DFT results

HSE06 gives Pt2In3 in P-3m1, trigonal a density of states within about 0.4 eV of the Fermi level of 0.204 states/eV per atom.
r2SCAN predicts that the point defect Hg_Ag in AgH3NBr in P21/m, monoclinic (1-in-8 replacement) has a substitution energy of 0.94 eV.
PBEsol gives a (001)-cut slab of ThC (ca. 8 Å thick, outermost thorium exchanged for zirconium) a mean distance to the nearest neighbour of 2.335 Å, a height between the outermost atoms of 4.796 Å and a distance from a replaced site to the nearest atom of the rest of the film of 2.271 Å.
HSE06 gives Zn4In4PO9 in Cm, monoclinic (two solute atoms near each other) (remark: doubtful: it includes the strain energy of another functional's geometry) an interaction energy of the pair (negative for attraction) of -1.659 eV.